Simulation summary

DFT-PBEsol run on O8 Sr2 Ta3 in C2/m (remark: doubtful: a missing or small moment may come from starting with too little spin, or none) finished: density of states within about 0.4 eV of the Fermi energy = 0.346 states/eV per atom
DFT-PBEsol run on B6 Co21 Ga2 in Fm-3m, at 2 GPa finished: volume = 9 A^3/atom
DFT-r2SCAN run on Cl3 H4 N1 Sn1 in R3, in the unit cell of H4SnNBr3 finished: reciprocal of the direction-averaged inverse hole effective mass = 0.696 m0
OFR2 run on Fe6 Ni7 Pt1 in P4/mmm, at 1.5 GPa finished: density of states within about 0.4 eV of the Fermi energy = 0.809 states/eV per atom, spin polarization ratio near the Fermi energy = -48.29 %, largest local spin magnetic moment μ_spin = 2.777 μ_B
HSE12 run on Mo1 S2 Te2 Zr1 in P-6m2, in the unit cell of TiMoS2Te2 finished: theoretical bandgap = 0.0 eV
DFT-PBEsol run on Cr1 Ru1 Sb2 in Pmc21, udud magnetic order finished: density of states within about 0.4 eV of the Fermi energy = 0.746 states/eV per atom, largest local spin magnetic moment μ_spin = 2.523 μ_B, total energy with respect to the solution started from parallel spins = 99.96 meV per Cr atom
DFT-r2SCAN run on Mo1 N1 Ta1 in P4/nmm, at 1.5 GPa finished: lattice parameter a = 3.077 angstrom, c-axis length = 7.816 angstrom, ρ_calc = 13.06 g cm⁻³, nearest-neighbor distance averaged over all atoms = 2.193 angstrom, smallest first-neighbour distance of molybdenum = 2.188 angstrom, maximum first-shell bond length around molybdenum = 2.188 angstrom [measured: Mo1 N1 Ta1 (Z phase, filled θ-CuTi type, P4/nmm) at ambient pressure: a = 3.081, c = 7.8 Å]
DFT-PBEsol run on Fe1 Ni4 Pt4 Ru1 in P4mm, +1.5% (110) biaxial strain finished: net magnetic moment μ = 0.6 Bohr magnetons per atom
DFT-HSE06 run on RbZnAuTe2 in Cmme, +1.2% biaxial strain in the (010) plane finished: lattice parameter a = 6.675 angstrom, cell parameter along the b axis = 14.42 angstrom, c-axis length = 7.252 angstrom, ρ_calc = 5.738 g cm⁻³, nearest-neighbor distance averaged over all atoms = 2.890 angstrom, smallest first-neighbour distance of gold = 2.595 angstrom
DFT-HSE06 run on Mn1 Pt6 Rh2 in C2/m (remark: not the ground state; doubtful: it includes the strain energy of another functional's geometry) finished: E_f = -0.2 eV atom⁻¹
PET-OMAD-S (machine-learned potential) run on ordered Cd0.75Hg0.25S0.25Se0.75 in Pm finished: isotropic shear modulus μ (Hill approximation) = 14.34 GPa, Hill-averaged Young's modulus = 39.46 GPa, ν_VRH = 0.376, polycrystalline longitudinal sound velocity = 3.432 km s⁻¹, polycrystalline shear wave velocity = 1.532 km s⁻¹, elastic-constant Debye temperature TD = 170.7 K
rev-vdW-DF2 run on Mo2 Re1 Te8 V1 in Imm2, +2% (010) biaxial strain finished: volume = 26 A^3/atom
DFT (LDA) run on ordered CdSe0.25Te0.25S0.5 in Amm2, +1.6% (100) biaxial strain finished: volume = 28 A^3/atom
SevenNet-0 (machine-learned potential) run on Co3 Hf2 Zn1 in P-3m1 (remark: without LO-TO splitting) finished: ω_max(Γ) = 207 cm^-1
EAM (force field) run on Mo1 Pt7 in I4/mmm (remark: without LO-TO splitting) finished: ω_max(Γ) = 173 cm^-1
DFT-HSE06 run on Ga4Al2As3Sb3 in P3m1, -3% biaxial strain in the (0001) plane finished: theoretical minimum direct energy gap = 0.527 eV
DFT-PBEsol run on Cr1 Mg1 Ru2 Zn1 in Pmmn, +1.5% (100) biaxial strain finished: theoretical bandgap = 0.0 eV
DFT-PBEsol run on Gd2 In1 Pd6 in P-3m1, +1.5% uniaxial strain parallel to [0001] finished: ⟨ε⊥⟩ = -0.493 %
DFT-r2SCAN run on LaTiFe2Ge2 in P-3m1 finished: volume = 17 A^3/atom
DFT-PBEsol run on Au1 Bi3 Co1 Cu1 in P-3m1, -1.6% (11-20) biaxial strain finished: density of states within about 0.4 eV of the Fermi energy = 0.650 states/eV per atom, strain energy = 4.195 meV atom⁻¹, ⟨σ∥⟩ (tension positive) = -1.949 GPa
SCC-DFTB+LJ (tight binding) run on C50H60N4S2 in P-1, at 4 GPa finished: theoretical minimum direct energy gap = 0.842 eV
DFT-PBEsol run on Sr2CoAl in R3m finished: bulk modulus B0 = 25 GPa
OFR2 run on Ti3TaCo4Al4 in Pmm2, -0.5% biaxial strain in the (001) plane finished: density of states within about 0.4 eV of the Fermi energy = 0.971 states/eV per atom
DD-RSH-CAM run on In1 O3 Sc1 in P2/m finished: theoretical bandgap = 4.9 eV